Simulation summary

Calculations on the reaction Ru(EtCp)2 → C14H17Ru* + H* (dissociative adsorption) on Ir(111), with a quarter layer of O in fcc hollows (2×2) (1.02 nm² cell) with r2SCAN+rVV10 yield a d(H–C) at the TS (bond cleaved) of 1.59 Å and a minimum possible magnitude of the imaginary frequency at the saddle point of 828 cm^-1.